First-principles data

When MgCd2Zn3O6 (space group R3) is calculated with LDA (remark: doubtful: it includes the strain energy of another functional's geometry), the heat of formation is -1.7 eV per atom. We ran HSE06 on Hf3ZrC4 (space group Pm-3m) and found that its heat of formation is -1.0 eV per atom.